Simulation summary

## InHgKCl6 (P-31c, no. 163)
r2SCAN+rVV10 results
mercury electric field gradient (V_zz): 2.69 ×10²¹ V/m²
EFG asymmetry parameter η at the Hg site: 0.00

## GaIrNiV (I-4m2, no. 119)
r2SCAN with spin–orbit coupling results
m_L(V) with spins along the c direction: 0.016 μ_B
m_L(Ni) with spins along the c direction: 0.017 μ_B
m_L(Ga) with spins along the c direction: -0.004 μ_B
orbital moment per V atom (M ∥ a): 0.003 μ_B
orbital moment per Ga atom (M ∥ a): 0.000 μ_B

## AlPt2Y (Pnma, no. 62)
DFT-r2SCAN results
platinum electric field gradient (V_zz): -20.5 ×10²¹ V/m²
EFG asymmetry parameter η at the Pt site: 0.61

## SrHf4P6O24 (R-3, no. 148), absolute temperature 300 K
DFT-r2SCAN results
grain-interior phonon thermal conductivity parallel to a at 100 nm grain size: 1.1 W/(m·K)
lattice thermal conductivity along the b axis within a single 100 nm grain: 1.1 W/(m·K)
single-grain lattice thermal conductivity κ_l (c axis, 100 nm grain): 1.1 W/(m·K)

## AuAl2 (111)/single-layer Sb2Te3
r2SCAN+rVV10 results
shift of the vacuum level caused by the 2D overlayer: -0.203 eV

## Ir2Ni5Co2 (P-1, no. 2)
DFT-r2SCAN results
magnitude of C_Q(Ir): 33.8 MHz
highest NQR transition frequency for Ir: 17.2 MHz

## Ga3Rh4Co (Pmmm, no. 47)
DFT-r2SCAN results
density of electronic states at ε_F: 0.29 per eV per atom

## Al2Pt9Ni (P4/mmm, no. 123)
DFT-r2SCAN results
nickel electric field gradient (V_zz): -10.1 ×10²¹ V/m²
EFG asymmetry parameter η at the Ni site: 0.22
magnitude of C_Q(Ni): 39.5 MHz
highest NQR transition frequency for Ni: 19.9 MHz

## FeAsSe (Pmn21, no. 31)
r2SCAN with spin–orbit coupling results
m_L(Fe) with spins along the c direction: 0.030 μ_B
orbital moment per Fe atom (M ∥ a): 0.027 μ_B

## PuMgCs2Br6 (Fm-3m, no. 225)
r2SCAN+rVV10 shifted to the HSE06 gap results
direct contribution to the absorption coefficient at 589 nm: 5.0 per μm
ideal solar cell efficiency for a 0.5 μm thick absorber with direct absorption only: 28.6 %

## MnNbP2 (Pnma, no. 62)
r2SCAN with spin–orbit coupling results
Mn orbital magnetic moment (spin quantization axis along b): 0.030 μ_B
m_L(Nb) with spins along the c direction: -0.007 μ_B
m_L(Mn) with spins along the c direction: 0.024 μ_B

## Ba3CoC4 (C2/m)
DFT-r2SCAN results
Néel temperature T_N: 198 K
fastest spin-wave speed: 77 km s⁻¹

## junction between InAlP (In fraction 0.4375) and InAlP (In fraction 0.125) (substrate: GaAs(001))
HSE06 with spin–orbit coupling results
conduction band offset of the second layer with respect to the first layer: -0.321 eV

## aragonite-type praseodymium orthoborate, praseodymium-site thulium (Tm_Pr), at the allowed chemical potentials that minimize its formation energy
r2SCAN with HSE06 band edges results
defect formation enthalpy with the Fermi energy at midgap: 0.70 eV

## ScFeGe (Pnma)
r2SCAN with spin–orbit coupling results
magnetocrystalline anisotropy K: 0.028 MJ/m³
magnetic anisotropy ΔE: 0.0084 meV per magnetic atom

## AuRuLa2 (Amm2, no. 38)
DFT-r2SCAN results
ruthenium electric field gradient (V_zz): 4.41 ×10²¹ V/m²
gold electric field gradient (V_zz): 20.6 ×10²¹ V/m²
EFG asymmetry parameter η at the Au site: 0.49

## a-Ta2O5, tantalum-site nickel (Ni_Ta), site-to-site average
DFT-HSE06 results
remark: this method failed its lab check; a learned potential made the glass
(-3/-2) defect level above the top of the valence band: 2.04 eV
(-3/-2) defect level below the bottom of the conduction band: 2.85 eV

## RbFeS2O8 (P-3, no. 147), absolute temperature 300 K
r2SCAN+U results
median heat-carrier MFP: 5.7 nm
median heat-carrier lifetime: 2.5 ps

## SrO2 (I4/mmm), electrons
HSE06 with spin–orbit coupling results
peak relaxation-time-normalized power factor at 300 K: 4.1 ×10¹⁰ W/(m K² s)
peak relaxation-time-normalized power factor at 900 K: 38 ×10¹⁰ W/(m K² s)

## Zr6CoCl15 (Im-3m, no. 229), absolute temperature 300 K
DFT-r2SCAN results
phonon frequency below which 50% of the heat is carried for a grain size of 100 nm: 37 cm⁻¹
phonon frequency below which 90% of the heat is carried for a grain size of 100 nm: 167 cm⁻¹

## Co3FeZr2 (P63/mmc, no. 194)
r2SCAN with spin–orbit coupling results
magnetocrystalline anisotropy K: 0.37 MJ/m³
magnetic anisotropy ΔE: 0.049 meV per magnetic atom

## Ba2CoSbO6 (C2/m)
r2SCAN+U results
cell volume per atom: 13.8 Å3/atom

## Ti3FeTe6 (R-3, no. 148)
r2SCAN with spin–orbit coupling results
m_L(Te) with spins along the c direction: 0.005 μ_B
orbital moment per Fe atom (M ∥ a): 0.099 μ_B
orbital moment per Te atom (M ∥ a): 0.008 μ_B

## GaZrIr2 (I4/mmm, no. 139)
DFT-r2SCAN results
iridium electric field gradient (V_zz): 13.1 ×10²¹ V/m²
EFG asymmetry parameter η at the Ir site: 0.00
magnitude of C_Q(Ir): 259 MHz
highest NQR transition frequency for Ir: 130 MHz